DFT results

Q: What does finite-field PBEsol give for those unreacted O-H bonds that were held in place (3 per cell) around the step O-Ru(C5H5)(CO)2* + H2O → O-Ru(OH)(CO)2* + CpH (earlier: RuCpEt(CO)2 binds at O-H and loses Et as C2H6) on α-cristobalite SiO2(101) with 4.9 single silanols per nm² (1.6 nm² cell) (remark: not checked against measurements; each bond is taken as a local mode)?
A: The summed infrared intensity of their stretches (before the step, field normal to the surface) is 19 km/mol.

Task: estimate the finite-field PBEsol result for those unreacted Si-H bonds that were held in place (8 per cell) around the step Ge2H6(g) → GeH3* + GeH3* (at two bonded surface atoms (bare Si and bare Ge)) on Si(110) covered with hydrogen except at the reacting site (cell area 1.3 nm²) (remark: not checked against measurements; each bond is taken as a local mode).
Answer: summed infrared intensity of their stretches (before the step, field normal to the surface) 57 km/mol